At the r²SCAN+rVV10 level, a top Y atom (originally bonded to 5 O) carrying 3 Cl and 2 NH3 (the surface has 3 H on its O atoms) on bare bixbyite Y2O3(111) (1.94 nm² cell) (remark: a state may be metastable) shows an atomic charge of Y from Bader analysis of 2.21 e, a net Bader charge of all ligands of -2.39 e, an outward atomic displacement of Y of 1.01 Å, a d_min(Y–surface) of 2.20 Å and a number of bonds still linking the Y atom to the surface of 3. At the r2SCAN level, Y_Al in ordered In0.5Al0.5P [No. 115] shows a Bader charge of the Y atom in charge state 0 of 1.85 e.